A Ga atom (bonded to 5 O; 3.48 Å from the defect) at an O vacancy holding two H (charge 0; as two H on metals; the missing O was bonded to 1 Ga and 2 Zn; nearest metals Zn at 1.5 Å, Zn at 2.7 Å, Zn at 2.8 Å, Zn at 3.5 Å and Ga at 3.5 Å) in amorphous InGaZnO4 was studied in r²SCAN (remark: such values missed their lab check; a learned potential made the glass; the structure isn't a minimum in HSE06; includes a lasting rearrangement of the glass), where its ⁷¹Ga quadrupolar coupling constant C_Q equals -13.3 MHz and its quadrupolar asymmetry parameter η_Q equals 0.75.